First-principles data

[PBEsol] lone Au adatom at a square-microfaceted A step on Ru(0001): distance to the nearest Ru atom (at the step's foot) = 2.69 Å, Bader charge (at the step's foot) = -0.34 e, magnitude of its Hirshfeld spin moment (at the step's foot) = 0.00 μB